Crystal, Space group, Theory, Formation energy from the elements [eV per atom]
trigonal CsI3Rb2, P-3m1, PET-MAD-S 1.6 (machine-learned potential), -1.87